Computed values

With r2SCAN, we obtain for Sc3Zr3MnBiSb (P-6, no. 174) a net magnetic moment μ of 0.22 Bohr magnetons per atom.

With r2SCAN-L, we obtain for MnFeCo4Pd2Ni8 (Fmmm, no. 69) a net magnetic moment μ of 1.18 Bohr magnetons per atom.

Calculations on the (110) Rh4Co surface (I4/m, no. 87) (film 8.3 angstroms in thickness) with EV93 yield a net magnetic moment μ of 0.78 Bohr magnetons per atom.

Calculations on the (001) GdRu4Sn6 surface (I-42m, no. 121) (film 9.8 angstroms in thickness) with HSE06 yield a net magnetic moment μ of 0.65 Bohr magnetons per atom.

With r2SCAN+rVV10, we obtain for the (110) Fe5Co2Pt2Ni surface (P4mm, no. 99) (film 7.6 angstroms in thickness) a net magnetic moment μ of 2.07 Bohr magnetons per atom.

With PBEsol, we obtain for Fe2CoPtNi2 (P4mm) a net magnetic moment μ of 1.43 Bohr magnetons per atom.

Calculations on the (110) Fe3Co2Ni surface (P4mm, no. 99) (film 3.5 angstroms in thickness) with r2SCAN yield a net magnetic moment μ of 2.26 Bohr magnetons per atom.

Calculations on CoCu2Al (C2/m, no. 12) with HSE06 yield a net magnetic moment μ of 0.44 Bohr magnetons per atom.

With HSE06, we obtain for a sheet of CrSeI (Pmmn) (3 layers) a net magnetic moment μ of 1.00 Bohr magnetons per atom.

With PBEsol+SOC, we obtain for the (10-10) Ba2RhNi2 surface (R-3m, no. 166) (film 3.7 angstroms in thickness) (remark: doubtful: a label or description may not fit the structure that was computed) a net magnetic moment μ of 0.08 Bohr magnetons per atom.

Calculations on Co2Ge (Pnma, no. 62) with r2SCAN yield a net magnetic moment μ of 0.56 Bohr magnetons per atom.

Calculations on the (110) MnFeCoPd surface (P4mm, no. 99) (film 7.7 angstroms in thickness) with r2SCAN yield a net magnetic moment μ of 2.29 Bohr magnetons per atom.